We ran r²SCAN+rVV10 on the reaction SiH2CH3* + H* → SiH2* + CH4(g) (elimination from an adsorbed fragment; the group's CH3 leaves with the other site's H) at two neighbouring atoms of a step's edge (Si-SiH2CH3 and Si-H) on otherwise H-saturated Si(001)(2×1) containing SB steps without rebonding (slab model with a 4.73 nm² lateral cell) and found that its ΔZPE‡ is -0.07 eV. We ran r²SCAN+rVV10 on the reaction O-HfI3* + H2S → O-HfI2(SH)* + HI (co-reactant's ligand exchange; following O-H* + HfI4 → O-HfI3* + HI; the grafted Hf is bonded to one O and one OH of the surface) on hydroxylated α-cristobalite SiO2(101) with 4.9 single silanols per nm² (slab model with a 1.63 nm² lateral cell) and found that its ZPE shift of the forward reaction barrier, from the adsorbed state is -0.02 eV, its zero-point energy correction to the transition-state energy relative to the separated reactants is 0.03 eV, its zero-point vibrational energy (ZPVE) correction to the adsorption energy of the reactant before it reacts is 0.05 eV and its zero-point vibrational contribution to the energy of reaction, from isolated reactants to isolated products is -0.03 eV.